| Compound | Space group | Theory | Result |
|---|---|---|---|
| AgLa2Rh4Sb3 | P-4m2 | r²SCAN | interband ε2 (0.5 eV) 43; interband ε2 (0.75 eV) 40; interband ε2 (1 eV) 35; interband ε2 (1.25 eV) 24; interband ε2 (1.5 eV) 18; interband ε2 (2 eV) 15 |
| Au3Mg2Zn4 | C2/m | r²SCAN | interband ε2 (3 eV) 10; interband ε2 (5 eV) 3.3 |
| As2CsIr2 | I4/mmm | r²SCAN | interband ε2 (0.5 eV) 0.24; interband ε2 (0.75 eV) 0.97; interband ε2 (1 eV) 2.4; interband ε2 (1.25 eV) 5.6; interband ε2 (1.5 eV) 7.0; interband ε2 (2 eV) 7.1 |
| Ba2Cu6GaSi | R-3m | r²SCAN | interband ε2 (3 eV) 8.7; interband ε2 (5 eV) 5.4 |
| Ba2Zn3In4Sn | P-4m2 | r²SCAN | interband ε2 (3 eV) 14; interband ε2 (5 eV) 4.9 |
| BGa2Pd6 | Fm-3m | r²SCAN | interband ε2 (0.5 eV) 14; interband ε2 (0.75 eV) 11; interband ε2 (1 eV) 20; interband ε2 (1.25 eV) 49; interband ε2 (1.5 eV) 53; interband ε2 (2 eV) 26 |
| Ni2ZnAl | P4/mmm | r²SCAN | interband ε2 (0.5 eV) 34; interband ε2 (0.75 eV) 11; interband ε2 (1 eV) 8.9; interband ε2 (1.25 eV) 9.6; interband ε2 (1.5 eV) 10; interband ε2 (2 eV) 9.9 |
| Ir3PdTi4 | Pmma | r²SCAN | interband ε2 (0.5 eV) 94; interband ε2 (0.75 eV) 58; interband ε2 (1 eV) 40; interband ε2 (1.25 eV) 26; interband ε2 (1.5 eV) 24; interband ε2 (2 eV) 22 |
| Al3OsSc3Si2 | P-62m | r²SCAN | interband ε2 (0.5 eV) 20; interband ε2 (0.75 eV) 21; interband ε2 (1 eV) 21; interband ε2 (1.25 eV) 24; interband ε2 (1.5 eV) 18; interband ε2 (2 eV) 22 |
| ScHf3Zr4N8 | R-3m | r²SCAN | interband ε2 (3 eV) 0.77; interband ε2 (5 eV) 3.7 |
| F12Mn4Na3 | Im-3 | r²SCAN+U | interband ε2 (0.5 eV) 2.4; interband ε2 (0.75 eV) 0.56; interband ε2 (1 eV) 0.24; interband ε2 (1.25 eV) 0.19; interband ε2 (1.5 eV) 0.06; interband ε2 (2 eV) 0.00 |
| Ca3Pt2Si4 | C2/m | r²SCAN | interband ε2 (0.5 eV) 41; interband ε2 (0.75 eV) 30; interband ε2 (1 eV) 23; interband ε2 (1.25 eV) 20; interband ε2 (1.5 eV) 17; interband ε2 (2 eV) 12 |
| C2Sn2TaTi3 | P3m1 | r²SCAN | interband ε2 (0.5 eV) 38; interband ε2 (0.75 eV) 44; interband ε2 (1 eV) 33; interband ε2 (1.25 eV) 21; interband ε2 (1.5 eV) 17; interband ε2 (2 eV) 14 |
| Ag5La2Mg5 | Pmmm | r²SCAN | interband ε2 (0.5 eV) 90; interband ε2 (0.75 eV) 59; interband ε2 (1 eV) 38; interband ε2 (1.25 eV) 26; interband ε2 (1.5 eV) 20; interband ε2 (2 eV) 11 |
| GeRh3 | I4/mcm | r²SCAN | interband ε2 (3 eV) 18; interband ε2 (5 eV) 8.0 |
| Cs2F12YZn3 | R-3m | r²SCAN | interband ε2 (3 eV) 0.10; interband ε2 (5 eV) 0.02 |